Simulation summary

Task: estimate the HSE06 result for the (100) surface of Co2Ni3Al2 [C2/m] (3.7 Å film) (remark: doubtful: it includes the strain energy of another functional's geometry).
Answer: surface energy per unit area 1.98 J/m^2

Task: estimate the HSE06 result for the SrRh2 (10-10) surface [P63/mmc] (thickness t = 14.0 Å).
Answer: work function φ 2.46 eV